{"formula": "gas-phase reaction CH2Cl2 → CH2Cl + Cl", "xc": "a collision-limit estimate on CCSD(T)//PBE0-D3(BJ)", "remark": "not checked against measurements", "log10 of an upper bound on the high-pressure rate constant in s⁻¹ (200 °C)": -18.4, "log10 of an upper bound on the high-pressure rate constant in s⁻¹ (300 °C)": -12.1, "log10 of an upper bound on the high-pressure rate constant in s⁻¹ (400 °C)": -7.7}
{"formula": "the gas-phase reaction [LuF3]2 → 2 LuF3", "xc": "a collision-limit estimate on ωB97M-V//PBE0-D3(BJ)", "remark": "not checked against measurements", "log10 of an upper bound on the high-pressure rate constant in s⁻¹ (200 °C)": -10.9, "log10 of an upper bound on the high-pressure rate constant in s⁻¹ (300 °C)": -5.7, "log10 of an upper bound on the high-pressure rate constant in s⁻¹ (400 °C)": -2.1}
{"formula": "the gas-phase reaction [CuI]2 → 2 CuI", "xc": "a collision-limit estimate on PBE0-D3(BJ)", "remark": "not checked against measurements", "log10 of an upper bound on the high-pressure rate constant in s⁻¹ (200 °C)": -8.2, "log10 of an upper bound on the high-pressure rate constant in s⁻¹ (300 °C)": -3.8, "log10 of an upper bound on the high-pressure rate constant in s⁻¹ (400 °C)": -0.7}
{"formula": "the gas-phase reaction PH2(NH2) → PH2 + NH2", "xc": "a collision-limit estimate on PBE0-D3(BJ)", "remark": "not checked against measurements", "log10 of an upper bound on the high-pressure rate constant in s⁻¹ (200 °C)": -16.5, "log10 of an upper bound on the high-pressure rate constant in s⁻¹ (300 °C)": -10.6, "log10 of an upper bound on the high-pressure rate constant in s⁻¹ (400 °C)": -6.4}
{"formula": "gas-phase reaction [ZnCl(NEtMe)]2 → 2 ZnCl(NEtMe)", "xc": "a collision-limit estimate on ωB97M-V//PBE0-D3(BJ)", "remark": "not checked against measurements; unsure, as CCSD(T) disagrees", "log10 of an upper bound on the high-pressure rate constant in s⁻¹ (200 °C)": 1.1, "log10 of an upper bound on the high-pressure rate constant in s⁻¹ (300 °C)": 4.5, "log10 of an upper bound on the high-pressure rate constant in s⁻¹ (400 °C)": 6.9}
{"formula": "gas-phase reaction LaCp3(PMe3) → LaCp3 + PMe3", "xc": "a collision-limit estimate on PBE0-D3(BJ)", "remark": "not checked against measurements", "log10 of an upper bound on the high-pressure rate constant in s⁻¹ (200 °C)": 8.7, "log10 of an upper bound on the high-pressure rate constant in s⁻¹ (300 °C)": 10.5, "log10 of an upper bound on the high-pressure rate constant in s⁻¹ (400 °C)": 11.7}
{"formula": "gas-phase reaction Zn(acac)2(NHMe2) → Zn(acac)2 + HNMe2", "case": "acac: acetylacetonato", "xc": "a collision-limit estimate on PBE0-D3(BJ)", "remark": "not checked against measurements", "log10 of an upper bound on the high-pressure rate constant in s⁻¹ (200 °C)": 12.4}
{"formula": "gas-phase reaction SbCl3(OH2) → SbCl3 + H2O", "xc": "a collision-limit estimate on ωB97M(2)//PBE0-D3(BJ)", "remark": "not checked against measurements; a ligand is only loosely held; at the collision or kT/h limit", "log10 of an upper bound on the high-pressure rate constant in s⁻¹ (200 °C)": 13.0}
{"formula": "gas-phase reaction MoCl5(PH3) → MoCl5 + PH3", "xc": "a collision-limit estimate on r²SCAN-D4//PBE0-D3(BJ)", "remark": "not checked against measurements", "log10 of an upper bound on the high-pressure rate constant in s⁻¹ (200 °C)": 10.5, "log10 of an upper bound on the high-pressure rate constant in s⁻¹ (300 °C)": 11.6, "log10 of an upper bound on the high-pressure rate constant in s⁻¹ (400 °C)": 12.3}
{"formula": "gas-phase reaction ZnCl(Me-amd) → Zn(Me-amd) + Cl", "case": "Me-amd: N,N'-dimethylacetamidinato", "xc": "a collision-limit estimate on ωB97M(2)//PBE0-D3(BJ)", "remark": "not checked against measurements", "log10 of an upper bound on the high-pressure rate constant in s⁻¹ (200 °C)": -33.1, "log10 of an upper bound on the high-pressure rate constant in s⁻¹ (300 °C)": -24.3, "log10 of an upper bound on the high-pressure rate constant in s⁻¹ (400 °C)": -18.2}
{"formula": "the gas-phase reaction [IrCl(PF3)2]2 → 2 IrCl(PF3)2", "xc": "a collision-limit estimate on ωB97M-V//PBE0-D3(BJ)", "remark": "not checked against measurements", "log10 of an upper bound on the high-pressure rate constant in s⁻¹ (200 °C)": -5.0, "log10 of an upper bound on the high-pressure rate constant in s⁻¹ (300 °C)": -0.6, "log10 of an upper bound on the high-pressure rate constant in s⁻¹ (400 °C)": 2.4}
{"formula": "gas-phase reaction InCl2(NHiPr) → InCl2 + NHiPr", "xc": "a collision-limit estimate on r²SCAN-D4//PBE0-D3(BJ)", "remark": "not checked against measurements", "log10 of an upper bound on the high-pressure rate constant in s⁻¹ (200 °C)": -6.7, "log10 of an upper bound on the high-pressure rate constant in s⁻¹ (300 °C)": -2.1, "log10 of an upper bound on the high-pressure rate constant in s⁻¹ (400 °C)": 1.2}
{"formula": "gas-phase reaction BCl2(OiPr) → BCl2 + OiPr", "xc": "a collision-limit estimate on CCSD(T)//PBE0-D3(BJ)", "remark": "not checked against measurements", "log10 of an upper bound on the high-pressure rate constant in s⁻¹ (200 °C)": -44.3, "log10 of an upper bound on the high-pressure rate constant in s⁻¹ (300 °C)": -33.1, "log10 of an upper bound on the high-pressure rate constant in s⁻¹ (400 °C)": -25.3}
{"formula": "gas-phase reaction Hf(OH)4 → Hf(OH)3 + OH", "xc": "a collision-limit estimate on r²SCAN-D4//PBE0-D3(BJ)", "remark": "not checked against measurements", "log10 of an upper bound on the high-pressure rate constant in s⁻¹ (200 °C)": -41.2, "log10 of an upper bound on the high-pressure rate constant in s⁻¹ (300 °C)": -31.1, "log10 of an upper bound on the high-pressure rate constant in s⁻¹ (400 °C)": -24.1}
{"formula": "gas-phase reaction ReO3(NH2) → ReO3 + NH2", "xc": "a collision-limit estimate on r²SCAN-D4//PBE0-D3(BJ)", "remark": "not checked against measurements", "log10 of an upper bound on the high-pressure rate constant in s⁻¹ (200 °C)": -24.6, "log10 of an upper bound on the high-pressure rate constant in s⁻¹ (300 °C)": -17.2, "log10 of an upper bound on the high-pressure rate constant in s⁻¹ (400 °C)": -12.0}
{"formula": "gas-phase reaction BH3(NH3) → BH3 + NH3", "xc": "a collision-limit estimate on CCSD(T)//PBE0-D3(BJ)", "remark": "not checked against measurements", "log10 of an upper bound on the high-pressure rate constant in s⁻¹ (200 °C)": 5.0, "log10 of an upper bound on the high-pressure rate constant in s⁻¹ (300 °C)": 7.2, "log10 of an upper bound on the high-pressure rate constant in s⁻¹ (400 °C)": 8.7}